First-principles data

We ran r²SCAN+rVV10 on Mg_3 cluster on low-cristobalite SiO2(101) with 4.9 single silanol groups per square nanometre (lowest-energy structure found, unreacted with the surface) (remark: this method missed its lab check; may include a change of the surface itself) and found that its binding energy per atom against isolated adatoms (positive if bound) is 0.26 eV, its energy to detach one atom as an isolated adatom is 0.58 eV, its energy per atom relative to the bulk metal is 1.36 eV and its binding energy per atom against free atoms (positive if bound) is 0.45 eV.
We ran RPBE on 4-atom Nb nanocluster on adsorbate-free beta-Mo2N(001) (lowest-energy structure found, unreacted with the surface) (remark: the same calculation in r2SCAN+rVV10 missed its lab check) and found that its binding energy per atom against isolated adatoms (positive if bound) is 0.84 eV, its energy per atom relative to the bulk metal is 0.95 eV and its binding energy per atom against free atoms (positive if bound) is 5.44 eV.